Simulation summary

Mo2W2Te7Se, nanosheet; DFT-PBE; density of electronic states g(E) within roughly 0.4 eV on either side of the Fermi level: 0.249 states/eV per atom
Bi3Pt2Sb in R-3, no. 148, (0001) slab, t_film = 4.0 Å; DFT (r2SCAN) (remark: doubtful: it includes the strain energy of another functional's geometry); surface formation energy: 0.41 J/m2
rutile GeO2 in P42/mnm, (001) surface, 4.3 Å film; DFT-PBEsol; electron affinity (EA): 6.24 eV
lithium bismuthide (Li3Bi) in P6_3/mmc, no. 194, (0001) slab, t_film = 4.3 Å; PBE+D3(BJ); valence band maximum below the vacuum level: 2.68 eV; vs experiment: Li3Bi (Fm-3m): ionisation energy 3.6 eV (photoemissive threshold)